First-principles data

When MnAl6 (Cmcm) (under uniaxial strain of -0.75% in the [001] direction) is calculated with r2SCAN meta-GGA, the computed band gap is 0.00 eV. As measured, unstrained MnAl6 (Cmcm) has a band gap of 0 eV (metallic, no gap).
When orthorhombic Sb2Se3 is calculated with r2SCAN meta-GGA, the median energy of the optical transitions is 2.902 eV.
We ran r2SCAN meta-GGA on Ca4Mn3Zn (Pmm2) (under an applied pressure of 1.5 GPa) and found that its density of states within about 0.2 eV of the Fermi level is 0.823 states/eV per atom, its spin polarisation near the Fermi level is -28.99 % and its largest spin moment on one atom is 4.087 μB.
We ran DFT (PBEsol) on Sc3Zr3MnSb2 (P-62m) (under an applied pressure of 3 GPa) and found that its volume is 20.4 Å³ per atom.
We ran PET-OMat-S (machine-learned potential) on Fe5Co2Ni (I4/mmm) (under biaxial strain of +1% in the (001) plane) and found that its energy relative to the unstrained cell is 1.173 meV/atom and its mean in-plane stress, positive in tension is 1.661 GPa.
We ran DFT-LDA on Zr5TaSiC3 (P3m1) (on the lattice of Ti5TaSiC3) and found that its density of states within about 0.2 eV of the Fermi level is 0.415 states/eV per atom.
When beta-Cr2N (under uniaxial strain of -0.8% in the [0001] direction) is calculated with optB86b-vdW, the density of states within about 0.2 eV of the Fermi level is 1.055 states/eV per atom.
We ran r2SCAN meta-GGA on KCaTa2O6 (Fm-3m) and found that its volume is 12.8 Å³ per atom.
When CoNi3 (I4/mmm) is calculated with DFT-LDA, the magnetic moment is 0.85 μB per atom. In the lab, Co0.25Ni0.75 (alloy, fcc, Fm-3m) shows a saturation moment per atom of 0.876 μB (298 K).
When C4H8N10O8 (P-1) is calculated with r2SCAN+D3(BJ), the lowest optical phonon at the zone centre (negative if imaginary) is 52.63 cm⁻¹.
When PbSnZn2Te4 (C2/m) is calculated with HSE06 hybrid DFT, the density of states within about 0.2 eV of the Fermi level is 0.127 states/eV per atom.
We ran MACE-MPA-0 (machine-learned potential) on Be2ZnS2Se (Cmc2_1) (remark: without LO-TO splitting) and found that its highest zone-center phonon is 509 cm⁻¹.